Zn₂Pb₂SeTe₃ in #160 was studied in PET-OMAD-S (machine-learned potential), where its lowest q = 0 optical phonon frequency ν_opt (minus sign if imaginary) equals -25.44 cm-1.
MoSiC₂ in #156 was studied in PET-MAD-S 1.6 (machine-learned potential), where its lowest q = 0 optical phonon frequency ν_opt (minus sign if imaginary) equals 75.84 cm-1.
Ga₄TeSeS₂ in #156 was studied in DFT (LDA), where its lowest q = 0 optical phonon frequency ν_opt (minus sign if imaginary) equals 27.58 cm-1.
AlIn₂As₂Sb in #156 (at 2 GPa) was studied in DFT (LDA), where its lowest q = 0 optical phonon frequency ν_opt (minus sign if imaginary) equals 32.02 cm-1.